First-principles data

K3MnBr5 (I4/mcm) / r2SCAN+U+rVV10 / distance to the next valence band of its spin: 0.08 eV
Yb4Ge3O9F6 (Cmcm) / r2SCAN / distance to the next valence band of its spin: 0.00 eV / distance to the valence top of the other spin: 0.18 eV